Computed values

formula & theory & remark & smallest bond length between Mo of the adsorbate and N of the surface [Å] & d$_{min}$(Mo_ads-Mo_surf) [Å] & smallest bond length between C of the adsorbate and Mo of the surface [Å] & smallest bond length between H of the adsorbate and Mo of the surface [Å] & smallest bond length between N of the adsorbate and Mo of the surface [Å] & d$_{max}$(Mo-C) within the adsorbate [Å] \\
\hline
MoCp2(NH) adsorbed on Mo/N-terminated β-Mo2N(001) & rev-vdW-DF2 & the program warned about an electronic state; some starts fell apart, so it may be short-lived & 2.29 & 2.69 & 2.23 & 2.09 & 2.00 & 2.44 \\